rhombohedral Ba2AlOsF12 in R-3
functional: the spin-polarised Bethe-Salpeter equation (on G0W0's levels from HSE06)
energy of the lowest d-d exciton by the Bethe-Salpeter equation: 4.42 eV

trigonal Ba2TcSi7O18 in P3
functional: the spin-polarised Bethe-Salpeter equation (on G0W0's levels from HSE06)
energy of the lowest d-d exciton by the Bethe-Salpeter equation: 3.37 eV

Ni2GeO4 in Pnma
functional: the spin-polarised Bethe-Salpeter equation (on G0W0's levels from HSE06)
energy of the lowest d-d exciton by the Bethe-Salpeter equation: 0.75 eV